Simulation summary

We ran PBE0 on Si on Hf's site next to Ta on Hf's site in monoclinic HfO2 (P21/c) (remark: some electrons of Si_Hf–Ta_Hf(-3) may be the host's own; some electrons of Si_Hf(-2) may be the host's own) and found that its E_b (positive means attraction) for (Si_Hf–Ta_Hf)′′′ formed from Si_Hf′′ + Ta_Hf′ is -0.18 eV.